Calculated properties

r2SCAN gives SrPtCd [P-62m] a formation energy from the elements of -0.7 eV/atom.